First-principles data

ZrSnS2Se2 (P2/m) by optB86b-vdW (remark: doubtful) => density of electronic states g(E) within roughly 0.2 eV on either side of the Fermi level 0.162 states/eV per atom